DFT results

[optB88-vdW//rev-vdW-DF2] bond scission of adsorbed CHC(O)CHCC that gives CCCHC(C)O* and H* on rhodium (100) (remark: the same calculation in rev-vdW-DF2 missed its lab check): forward activation barrier from the adsorbed reactant = 0.76 eV
[harmonic transition-state theory on rev-vdW-DF2] the reaction CH3CCH* → CH3C* + CH* on Co/Si-terminated CoSi2(110) (remark: this method missed its lab check on barriers): log10 of the rate constant of the forward reaction in s⁻¹ at 200 °C = -5.3, log10 of the rate constant of the forward reaction in s⁻¹ at 300 °C = -2.1, log10 of the rate constant of the forward reaction in s⁻¹ at 400 °C = 0.2, log10 kb (s⁻¹ per site, unit coverages) at 300 °C = 0.2, log10 of the reaction probability per incident gas molecule at 300 °C = 0.0
[r²SCAN] amorphous HfO2 with 6.7 OH per nm², then modified (OH replaced by F: 3.3 per nm²), recoil ejection of F from the surface, kick along the outward normal to the F atom, which has 2 F-Hf bonds to the surface and lies 1.93 Å below the highest atom, 1.19 nm² cell at 0 K (remark: not checked against measurements; a learned potential made the glass): energy to remove a neutral F atom to infinity without relaxation = 7.63 eV
[r²SCAN] a-GaZnO (Ga:Zn = 2:1), Zn atom (bonded to 4 O; 3.82 Å from the defect) at an O vacancy with one H 2.3 Å away (charge -1; as H on metal; the missing O was bonded to 2 Ga and 1 Zn; the metals nearest to the vacant site are Zn at 1.2 Å, Ga at 1.7 Å, Ga at 2.5 Å, Ga at 3.0 Å and Ga at 3.1 Å) (remark: such values missed their lab check; a learned potential made the glass; metals trap two of the electrons): ⁶⁷Zn quadrupolar coupling constant C_Q = 17.3 MHz, quadrupolar asymmetry parameter ηQ = 0.81